clean NiAl(110), surface Ni atom (bonded to 6 Al and 4 Ni, and to C of the adsorbate; 0.1 Å above the adsorbate-free surface's top heavy atom) beside intact adsorbed Co(CO)3(NO), 1.08 nm⁻² coverage by r²SCAN on r²SCAN+rVV10 geometries → net Bader charge of the nickel atom in the ground state -1.11 e, Q_Bader of Ni (final state, incl. core-hole charge) -0.49 e
clean NiSi(010) (Pnma setting, b the shortest axis), surface Ni atom (bonded to 4 Si, and to Br of the adsorbate; 0.2 Å above the adsorbate-free surface's top heavy atom) beside intact adsorbed HBr, 0.89 nm⁻² coverage by r²SCAN on r²SCAN+rVV10 geometries (remark: the thin slab distorts; the surface is metastable, as it has a lower form; at best metastable, as a reacted form is lower) → net Bader charge of the nickel atom in the ground state -0.41 e, Q_Bader of Ni (final state, incl. core-hole charge) -0.02 e